DFT results

Ca3S2BrCl in Cm | PBEsol | bulk elastic modulus 32 GPa
Sc4Al3N7 in R-3m | PET-OMat-S (machine-learned potential) (remark: without LO-TO splitting) | highest Γ-point phonon frequency 712 cm⁻¹
orthorhombic tin(II) telluride in Pnma, no. 62, -3% (100) biaxial strain, out-of-plane dimension fixed | rVV10 | minimum optical phonon frequency ω$_{min}$ at the Γ point (imaginary modes negative) 15.08 cm⁻¹
trigonal Be$_{3}$Hg$_{2}$ZnTe$_{6}$ in P3m1, no. 156 | PBEsol | minimum optical phonon frequency ω$_{min}$ at the Γ point (imaginary modes negative) 13.97 cm⁻¹
Hf3CP2 in Immm | HSE06 | minimum optical phonon frequency ω$_{min}$ at the Γ point (imaginary modes negative) 88.18 cm⁻¹
tetragonal CuAuIn$_{4}$ in P4/mmm, no. 123 | HSEsol | theoretical band gap 0.0 eV
orthorhombic ZrTi$_{2}$HfO$_{8}$ in Cmmm, no. 65, keeping the ZrTi$_{2}$GeO$_{8}$ lattice | HSE06 | theoretical direct band gap 4.157 eV
monoclinic TiZrSnS$_{2}$Se$_{4}$ in Cm, no. 8 | LDA (remark: doubtful: it includes the strain energy of another functional's geometry) | formation energy from the elements -1.0 eV/atom
trigonal Mg$_{5}$ZnTe$_{6}$ in P$\bar{3}$1m, no. 162, uniaxially strained by +2% along [0001], zero transverse strain | PET-MAD-S 1.6 (machine-learned potential) (remark: without LO-TO splitting) | highest Γ-point phonon frequency 276 cm⁻¹
TaVC2 in P4/mmm | HISS | theoretical band gap 0.0 eV
orthorhombic Rb$_{2}$Ag$_{2}$TiSe$_{4}$ in C222, no. 21 | MACE-MPA-0 (machine-learned potential) | formation energy from the elements -0.9 eV/atom
monoclinic K$_{4}$Pd$_{2}$SO$_{5}$ in Cm, no. 8 | BLYP | electron effective mass m* 3.67 m₀
BaCdCu2Zn in F222 | PBEsol | cell volume per atom 21 Å^3/atom
SrCaLa4In2N2 in I4/mmm, +3.6% uniaxial strain along [110], other dimensions held | r²SCAN | density of electronic states g(E) within roughly 0.2 eV on either side of the Fermi level 0.368 states/eV per atom | E(ε) − E(0) 11.99 meV/atom | axial stress under uniaxial loading (tensile positive) 3.798 GPa
LiO in P-62m, +3% uniaxial strain along [1-100] | HSE06+BSE | E$_{B}$ of the lowest-lying direct exciton 3.274 eV
orthorhombic Y$_{2}$Mn$_{4}$SnSi$_{3}$ in Amm2, no. 38 | PBEsol | formation energy from the elements -0.5 eV/atom
Hf3ZrPb8 in Cm | PET-OMAD-S (machine-learned potential) | cell volume per atom 25 Å^3/atom
RbIF in I4/mmm | r²SCAN | theoretical band gap 1.7 eV
Lu2Si2O7 in C2/m, at 16 GPa | r²SCAN | minimum optical phonon frequency ω$_{min}$ at the Γ point (imaginary modes negative) 87.04 cm⁻¹ | mean high-frequency relative permittivity 3.187 | orientationally averaged refractive index in the long-wavelength limit 1.785; vs experimental value: Lu2Si2O7 (C2/m): refractive index 1.74 (Ce-doped)
tetragonal GaAl$_{3}$As$_{2}$Sb$_{2}$ in P$\bar{4}$m2, no. 115 | SCAN+rVV10 | electron effective mass m* 0.11 m₀
monoclinic Li$_{2}$Al$_{2}$SeTe$_{3}$ in C2, no. 5 | PET-MAD-S 1.6 (machine-learned potential) | cell volume per atom 28 Å^3/atom
K4Rb2Au4BrCl in I-4m2 | mBEEF | m$_{h}$* (harmonic average over directions) 0.357 m₀ | excess enthalpy over a mechanical mixture of I4/mmm Rb$_{6}$Au$_{4}$BrCl and I4/mmm K$_{6}$Au$_{4}$BrCl 2.753 meV/atom
monoclinic VMoSi$_{3}$Ge in Cm, no. 8 | LDA (remark: doubtful: it includes the strain energy of another functional's geometry) | excess enthalpy over a mechanical mixture of C2/m VMoSi$_{4}$ and C2/m VMoGe$_{4}$ 18.25 meV/atom
indium antimonide-IV in Cmcm, no. 63, under uniaxial strain of +2.4% in the [001] direction | MACE-MPA-0 (machine-learned potential) (remark: doubtful: it relaxed to a cell whose proportions differ from the given one's by over 8%) | minimum optical phonon frequency ω$_{min}$ at the Γ point (imaginary modes negative) 13.26 cm⁻¹